First-principles data

transition-state theory on ωB97M(2)//PBE0-D3(BJ) predicts that the gas-phase reaction AlCl2(NHiPr) → AlHCl2 + HN=CMe2 (remark: not checked against measurements; the saddle lies below the separated products) has a log10 of the high-pressure rate constant in s⁻¹ (200 °C) of -2.0, a log10 of the high-pressure rate constant in s⁻¹ (300 °C) of 0.7 and a log10 of the high-pressure rate constant in s⁻¹ (400 °C) of 2.6.
transition-state theory on ωB97M-V//PBE0-D3(BJ) gives the gas-phase reaction ZnHEt → ZnH2 + C2H4 (remark: not checked against measurements) a log10 of the high-pressure rate constant in s⁻¹ (200 °C) of -7.9, a log10 of the high-pressure rate constant in s⁻¹ (300 °C) of -4.3 and a log10 of the high-pressure rate constant in s⁻¹ (400 °C) of -1.7.
transition-state theory on PBE0-D3(BJ) predicts that the gas-phase reaction PH2(nPr) → PH3 + propene (remark: not checked against measurements) has a log10 of the high-pressure rate constant in s⁻¹ (200 °C) of -17.7, a log10 of the high-pressure rate constant in s⁻¹ (300 °C) of -12.2 and a log10 of the high-pressure rate constant in s⁻¹ (400 °C) of -8.3.
transition-state theory on ωB97M(2)//PBE0-D3(BJ) predicts that the gas-phase reaction MoHF4 → MoF3 + HF (remark: not checked against measurements; the products need a change of spin) has a log10 of the high-pressure rate constant in s⁻¹ (200 °C) of -3.4, a log10 of the high-pressure rate constant in s⁻¹ (300 °C) of -0.4 and a log10 of the high-pressure rate constant in s⁻¹ (400 °C) of 1.8.
transition-state theory on ωB97M-V//PBE0-D3(BJ) gives the gas-phase reaction V(NtBu)(NMe2)3 → V(NtBu)H(NMe2)2 + MeN=CH2 (remark: not checked against measurements) a log10 of the high-pressure rate constant in s⁻¹ (200 °C) of -8.5, a log10 of the high-pressure rate constant in s⁻¹ (300 °C) of -4.8 and a log10 of the high-pressure rate constant in s⁻¹ (400 °C) of -2.1.
transition-state theory on PBE0-D3(BJ) predicts that the gas-phase reaction Si(NEt2)(OMe)3 → SiH(OMe)3 + EtN=CHMe (remark: not checked against measurements) has a log10 of the high-pressure rate constant in s⁻¹ (200 °C) of -20.6, a log10 of the high-pressure rate constant in s⁻¹ (300 °C) of -14.7 and a log10 of the high-pressure rate constant in s⁻¹ (400 °C) of -10.5.
transition-state theory on PBE0-D3(BJ) gives the gas-phase reaction Zr(NHtBu)(NMe2)3 → Zr(NH2)(NMe2)3 + Me2C=CH2 (remark: not checked against measurements) a log10 of the high-pressure rate constant in s⁻¹ (200 °C) of -17.3, a log10 of the high-pressure rate constant in s⁻¹ (300 °C) of -12.0 and a log10 of the high-pressure rate constant in s⁻¹ (400 °C) of -8.2.
transition-state theory on CCSD(T)//PBE0-D3(BJ) predicts that the gas-phase reaction GeH3(iBu) → GeH4 + Me2C=CH2 (remark: not checked against measurements) has a log10 of the high-pressure rate constant in s⁻¹ (200 °C) of -28.9, a log10 of the high-pressure rate constant in s⁻¹ (300 °C) of -21.6 and a log10 of the high-pressure rate constant in s⁻¹ (400 °C) of -16.4.
transition-state theory on CCSD(T)//PBE0-D3(BJ) predicts that the gas-phase reaction SiH3(NMe2) → SiH(NMe2) + H2 (remark: not checked against measurements) has a log10 of the high-pressure rate constant in s⁻¹ (200 °C) of -15.0, a log10 of the high-pressure rate constant in s⁻¹ (300 °C) of -10.0 and a log10 of the high-pressure rate constant in s⁻¹ (400 °C) of -6.5.
transition-state theory on ωB97M-V//PBE0-D3(BJ) gives the gas-phase reaction AlH2Et → AlH + C2H6 (remark: not checked against measurements) a log10 of the high-pressure rate constant in s⁻¹ (200 °C) of -15.6, a log10 of the high-pressure rate constant in s⁻¹ (300 °C) of -10.6 and a log10 of the high-pressure rate constant in s⁻¹ (400 °C) of -7.2.
transition-state theory on PBE0-D3(BJ) predicts that the gas-phase reaction BiH2(NiPr2) → BiH2(NHiPr) + propene (remark: not checked against measurements) has a log10 of the high-pressure rate constant in s⁻¹ (200 °C) of -13.1, a log10 of the high-pressure rate constant in s⁻¹ (300 °C) of -8.4 and a log10 of the high-pressure rate constant in s⁻¹ (400 °C) of -5.1.
transition-state theory on ωB97M(2)//PBE0-D3(BJ) gives the gas-phase reaction BCl2(OEt) → BCl2(OH) + C2H4 (remark: not checked against measurements) a log10 of the high-pressure rate constant in s⁻¹ (200 °C) of -14.5, a log10 of the high-pressure rate constant in s⁻¹ (300 °C) of -9.6 and a log10 of the high-pressure rate constant in s⁻¹ (400 °C) of -6.1.